DFT results

CsH₂PO₂ (space group No. 62) by r²SCAN → elastic constant (C11) 14.7 GPa, elastic constant (C12) 13.0 GPa, elastic constant (C13) 5.5 GPa, elastic constant (C22) 30.9 GPa, elastic constant (C23) 7.8 GPa, elastic constant (C33) 16.7 GPa